Pd7Y (space group Fm-3m, cubic); r2SCAN meta-GGA; V/N: 16 A^3/atom
CsC2N2I3 (space group Pmmn, orthorhombic); r2SCAN+rVV10; V/N: 30 A^3/atom
InSc6S3 (space group P2_1/m, monoclinic); r2SCAN meta-GGA; V/N: 21 A^3/atom
ZnIr2Sr2 (space group Immm, orthorhombic); r2SCAN meta-GGA; V/N: 23 A^3/atom
Mn2AgTl3Se6 (space group C2/m, monoclinic); r2SCAN meta-GGA; V/N: 24 A^3/atom
PdY4O7 (space group P-1, triclinic); r2SCAN meta-GGA; V/N: 13 A^3/atom
Y4Sb2TeSe (space group P2/m); r2SCAN+rVV10; V/N: 28 A^3/atom
PaScPb2O6 (space group C2/m, monoclinic); r2SCAN meta-GGA; V/N: 15 A^3/atom